compound	symmetry	case	method	remark	result
AgSbTe2	#166	-	DFT (r2SCAN)	-	net magnetic moment μ 0.0 μB per atom
Mg2Cd2TeSe3	P-4m2	-	Meep, on r2SCAN+rVV10 with the gap of HSE06	-	flat-lens zone efficiency at λ = 633 nm 60.8 %
HfTi2C3	#71	-	r2SCAN, for the best-conducting or the mean polarisation	above a zero of ε1 at 0.89 eV that is too damped to count	first plasmon energy Ep (best-conducting or mean polarisation) 16.52 eV
Ba6Y2Ga4O15	#13	-	hybrid DFT (HSE06)	-	E_form -2.7 eV per atom
MnIrO4	#109	-	r2SCAN+rVV10	-	mass density 8.73 g/cc; ΔE vs. competing phases 20 meV atom⁻¹; cohesive energy Ec 5.26 eV per atom
In2AlN3	#36	bands: hse06, direction: fastest, kelvin: 300, field: 100, length: 50	ensemble Monte Carlo (on r2SCAN's valleys corrected by HSE06)	-	average electron velocity over the first 50 nm at 100 kV/cm 2.50 10⁷ cm/s; longitudinal electron mobility (∥ E, Monte Carlo) 1600 cm²/Vs
Ca2TiRuO6	#14	-	DFT (r2SCAN)	-	mass density 4.80 g/cc; ΔE vs. competing phases 5 meV atom⁻¹; cohesive energy Ec 5.98 eV per atom; density of states at the Fermi level 0.26 per eV per atom
Ca4Nb2O9	#165	-	DFT (r2SCAN)	-	E_form -3.2 eV per atom